Q: What does r²SCAN+rVV10 give for the (10-10) surface of Ba3P2S8 [P-3m1] (ending in half a plane of Ba over 2 S, from the bulk band edges)?
A: The E_vac − E_CBM is 2.92 eV.

Q: What does HSE06 give for the (132) surface of Cd4BeSe5 [I-4] (ending in Se over Cd4BeSe3, from the bulk band edges)?
A: The ionisation energy is 6.31 eV.

Q: What does r²SCAN give for Zr8N7(20-1) [No. 12] (terminated by Zr4N4 over Zr4N3)?
A: The work function is 2.24 eV.

Task: estimate the r²SCAN result for Mn2FeGe3(110) [No. 65] (terminated by half a plane of MnGe over Ge).
Answer: specific surface energy 1.35 J m⁻²

Q: What does HSE06 give for the carbon–titanium complex (C_O–Ti_In) in bixbyite In2O3 [No. 206] (remark: C_O–Ti_In(+7) has rearranged away from the named sites; the host may rearrange around C_O–Ti_In(+7); C_O–Ti_In(+7) may not be converged; C_O(+6) may not be converged)?
A: The binding energy E_b (energy cost of separating the pair) for (C_O–Ti_In)^{•••••••} formed from C_O^{••••••} + Ti_In^{•} is -1.03 eV.

Task: estimate the HSE06 result for RbInS2(001) [No. 15] (terminated by S over Rb, from the bulk band edges).
Answer: E_vac − E_CBM 2.80 eV

Q: What does r²SCAN with HSE06 band edges give for C on N's site in La2GaN3 [C2/c] (site 4e at 0 0.99 0.25, in equilibrium with the phases into which the crystal would decompose)?
A: The formation energy with the Fermi level at midgap is 2.12 eV.

Task: estimate the r²SCAN with HSE06 band edges result for N on O's site in K2Pb(SO4)2 [R-3m] (site 6c at 0 0 0.33).
Answer: (+2/+1) thermodynamic transition level above the valence band edge 1.53 eV, (+2/+1) thermodynamic transition level below the conduction band edge 4.53 eV, (+1/0) thermodynamic transition level above the valence band edge 1.60 eV, (+1/0) thermodynamic transition level below the conduction band edge 4.46 eV, (0/-1) thermodynamic transition level above the valence band edge 2.09 eV and (0/-1) thermodynamic transition level below the conduction band edge 3.97 eV